PBEsol+SOC gives orthorhombic CoPd2Cs2S4 (Fmmm) a largest spin moment on one atom of 0.969 μB and a largest orbital moment on one atom, in size of 0.166 μB.